Computed values

At the DFT-r2SCAN level, a neutral silver vacancy defect (VAg) in orthorhombic AgCu$_{7}$ (Cmmm, no. 65) (32-atom cell, Cu-rich) shows an E$_{form}$ of 1.45 eV.
At the PET-MAD-S 1.6 (machine-learned potential) level, a neutral Ti vacancy in Ti2Ir2Sn (P4/mbm) (30-atom cell, from the pure elements) shows an E$_{form}$ of 3.89 eV.